According to r2SCAN-D4//ωB97X-D3(BJ), the gas-phase ion-pair formation e⁻ + WF5(NEtMe) → WF4(NEtMe)⁺ + F⁻ + e⁻ (remark: not checked against measurements) has a thermodynamic energy threshold E<sub>thr</sub> at 0 K of 8.91 eV. According to DD-PBE0, interstitial molecular O<sub>2</sub> in amorphous InGaZnO<sub>4</sub> quenched at 270 K/ps (at a site beside a void where it rests at charge 0 as a triplet O2 molecule, with O bonded to no metal, and O bonded to In at 2.59 Å) (remark: a learned potential made the glass; not checked against measurements, and a related check on crystals missed; one site in one model) has a defect correlation energy U_eff of 0.99 eV. At the transition-state theory on rev-vdW-DF2//r2SCAN+rVV10 level, the reaction HfCp(NMe2)3 → Hf(C5H5)(NMe2)2* + NMe2* (HfCp(NMe2)3 = (cyclopentadienyl)tris(dimethylamido)hafnium) at a full inhibitor layer of butylamine (bound by BuNH2 → C4H10N* + ½ H2; 2.5 per nm²) on bare Ru(0001) (1.57 nm² cell, gas at 10 Pa) (remark: not checked against measurements; an unconfirmed saddle; the inhibitors move aside, over an unknown barrier; with estimated vibrations) shows a log10 of the first-order rate constant for reaction of the adsorbed species, in s⁻¹, at 250 °C of -13.4. According to HSE06 on r2SCAN geometries, an In atom (bonded to 5 O; 4.00 Å from the defect) at an O vacancy (charge +2; the missing O was bonded to 3 Ga; nearest metals Ga at 1.9 Å, Ga at 1.9 Å, Ga at 2.4 Å, Zn at 2.7 Å and Zn at 3.1 Å) in amorphous In-Ga-Zn-O (In:Ga:Zn = 1:3:2) (remark: such values missed their lab check, which had only other elements; a learned potential made the glass; the sign means little, as η is near 1) has a ¹¹⁵In NQCC (C_Q) of -159 MHz. According to transition-state theory on optB88-vdW//r2SCAN+rVV10, the reaction MoCl5 → MoCl4* + Cl* at a full inhibitor layer of butanethiol (bound by BuSH + OH* → C4H9S* + H2O; 3.1 per nm²) on amorphous Ta2O5 with 4.7 OH per nm² (1.27 nm² cell, gas at 10 Pa) (remark: not checked against measurements; an unconfirmed saddle; one patch of a glass that a learned potential made; the slab has a lower form; with estimated vibrations) has a log10 of the first-order rate constant for reaction of the adsorbed species, in s⁻¹, at 400 °C of 3.7. According to r2SCAN+rVV10, near-interfacial oxygen vacancy in the SiO<sub>2</sub>/Si(001) system (0.0 Å into the Si from interface 1, total charge 0, reaction: Si-Si + H2 → Si-H + H-Si) (remark: one path at one site in one model; the reactants have a lower arrangement; not checked against measurements) has an energy barrier from the initial state to the transition state of 1.40 eV. According to transition-state theory on rev-vdW-DF2//r2SCAN+rVV10, the reaction Si2H6(g) → Si2H5* + H* (dissociative adsorption) at the two atoms of one dimer (bare Si and bare Si) on 2×1-reconstructed clean Si(001) surface at −3.0% biaxial in-plane strain (2.22 nm² cell) (remark: r2SCAN+rVV10 missed its lab check on barriers) has a log10 of the rate coefficient in s⁻¹ for crossing the barrier out of the adsorbed state at 800 °C of 10.2 and a log10 of the rate coefficient in s⁻¹ for crossing the barrier out of the adsorbed state at 1000 °C of 10.4. At the r2SCAN+rVV10 level, a freestanding rutile-type TiO<sub>2</sub> (P42/mnm) nanosheet with (100) faces and a thickness of 6 cation layers (2×2 cell, with 3 × (O replaced by NH) on each face per 54 Å² cell) (remark: not checked against measurements; these methods wrongly put other TiO2 phases below rutile) shows an energy relative to the bulk rutile (P42/mnm) phase and free NH3 and H2O at 0 K of 598.4 meV per cation. According to LAK on r2SCAN geometries, an In atom (with a share of the trapped electrons; neighbours O at 2.07, 2.18 and 2.22 Å; nearest metal In at 2.84 Å; 1.69 Å from the defect) at an O vacancy (charge 0; the missing O was bonded to 4 In; nearest metals In at 1.7 Å, In at 1.8 Å, In at 2.5 Å, Zn at 2.9 Å and In at 2.9 Å) in indium zinc oxide (amorphous, 1 In per 2 Zn) (remark: such values missed their lab check, which had only other elements; a learned potential made the glass; includes a lasting rearrangement of the glass) has a ¹¹⁵In NQCC (C_Q) of -353 MHz and an electric field gradient asymmetry parameter of 0.83. According to DFT-r2SCAN, the point defect C<sub>N</sub> in beta-N<sub>4</sub>Si<sub>3</sub> (on the N site with 3 Si neighbours at a mean 1.74 Å, net spin 1 μB at charge 0 and 0 μB at charge -1, in a metastable form at charge 0) (remark: such values missed their lab check) has a relaxation energy in charge state 0, from the equilibrium geometry of charge state -1 of 0.72 eV, a Huang-Rhys parameter for charge state 0, from the relaxed geometry of charge state -1 of 8.6, an effective vibrational energy ħΩ of the charge 0 state along the 0/-1 configuration coordinate of 73 meV, a relaxation energy in charge state -1, from the equilibrium geometry of charge state 0 of 0.77 eV, a Huang-Rhys parameter for charge state -1, from the relaxed geometry of charge state 0 of 8.8 and an effective vibrational energy ħΩ of the charge -1 state along the 0/-1 configuration coordinate of 79 meV. According to r2SCAN ΔSCF on r2SCAN+rVV10 geometries, a C atom (in C7H7O; bonded to 3 C) of reacted benzaldehyde (turned into C7H7O (with H from the slab, on Si)) on Si0.5Ge0.5(100)-(2×1), with one H on each dimer atom (coverage 0.82 per nm²) (remark: not checked against measurements; one random arrangement of the alloy; other products may be lower) has a core-level C 1s binding-energy shift (relative to C bonded to 3 C in gaseous benzaldehyde) of -1.41 eV, an initial-state part of the C 1s shift (relative to C bonded to 3 C in gaseous benzaldehyde) of -0.01 eV and a final-state (screening) part of the C 1s shift (relative to C bonded to 3 C in gaseous benzaldehyde) of -1.40 eV. At the r2SCAN+rVV10 level, the TiN(100)-supported Co_3 cluster (bare support) (unreacted with the surface) (remark: this method missed its lab check) shows an energy of the heaped or upright form less the flat-lying form of 0.25 eV.